tetragonal strontium molybdate (at 16 GPa) was studied in DFT-PBEsol (remark: doubtful), where its electron effective mass equals 2.91 m_e. Within DFT-PBEsol, CPSc3 (space group Cmcm, no. 63) is found to have a formation enthalpy of -0.98 eV per atom. Within r2SCAN+D3(BJ), MgO2Zn (space group P3m1, no. 156) (remark: doubtful: it includes the strain energy of another functional's geometry) is found to have a formation enthalpy of -2.32 eV per atom. Within DFT (r2SCAN), MoAg (space group Pmma) is found to have a cell volume per atom of 16.2 Å3/atom.